First-principles data

Calculations on a neutral C monovacancy (next to 4 Hf and 2 Zr) in ordered Hf0.2Zr0.8C (No. 139) (50-atom host supercell) with PBEsol yield a density of states within about 0.4 eV of the Fermi level of 0.162 states/eV per atom. With SG4, we obtain for a Zn-on-Mg substitution (site 3 of 3) in Mg5Y3 (No. 65) (1 in every 20 substituted) a density of states within about 0.4 eV of the Fermi level of 0.822 states/eV per atom. Calculations on a Nb-on-vanadium substitution (13-fold site) in V2P (No. 62) (12.5% Nb doping) with LDA yield a density of states within about 0.4 eV of the Fermi level of 0.820 states/eV per atom. Calculations on Mo substituting for Ti in TiCoNiGa (F-43m) (1 in 8) with PBEsol yield a density of states within about 0.4 eV of the Fermi level of 0.891 states/eV per atom, a spin polarisation near the Fermi level of -5.90 %, a net spin moment of the cell of 3.934 μB and a largest spin moment on one atom of 0.638 μB. With HSE06, we obtain for a Co-on-Ni substitution in Ba3Ni2O6 (No. 139) (1 in every 8 substituted) (remark: doubtful: the cell isn't fully relaxed) a density of states within about 0.4 eV of the Fermi level of 0.176 states/eV per atom, a spin polarisation near the Fermi level of 56.89 %, a net spin moment of the cell of 13 μB and a largest spin moment on one atom of 3.164 μB. With v2-sregTM, we obtain for Pb substituting for Ge in HfTaGe (I4/mmm) (1 in 10) a density of states within about 0.4 eV of the Fermi level of 0.463 states/eV per atom. Calculations on Pb substituting for Ga (next to 2 Ga, 3 Hf and 4 Zr) in HfZrGa2 (Cc) (1 in 16) with HSE06 yield a density of states within about 0.4 eV of the Fermi level of 0.413 states/eV per atom. With r²SCAN, we obtain for a neutral Ti monovacancy (14-fold site) in ScTi4Rh5 (No. 123) (40-atom host supercell) a density of states within about 0.4 eV of the Fermi level of 0.917 states/eV per atom. With r²SCAN, we obtain for a Cd-on-Pt substitution (site 2 of 2) in D024 TiPt3 (8.33% Cd doping) a density of states within about 0.4 eV of the Fermi level of 0.609 states/eV per atom. With HISS, we obtain for MnFe2Pt2Ni5 (No. 12) a density of states within about 0.4 eV of the Fermi level of 0.246 states/eV per atom, a spin polarisation near the Fermi level of -28.68 % and a largest spin moment on one atom of 3.959 μB. Calculations on Ta3VPt12 (Fmm2) with r²SCAN yield a density of states within about 0.4 eV of the Fermi level of 0.599 states/eV per atom and an energy of mixing from VPt3 and TaPt3 in the Pmmn structure of 3.699 meV/atom. Calculations on the neutral Ca self-interstitial in ordered CaAu2In0.5Al1.5 (No. 115) (30-atom host supercell) with HSE06 yield a density of states within about 0.4 eV of the Fermi level of 0.346 states/eV per atom.